| crystal | symmetry | functional | net spin moment [Bohr magnetons per atom] |
|---|---|---|---|
| trigonal GaIn2GeS3 | P-3m1 | HSE06+D3 | 0.00 |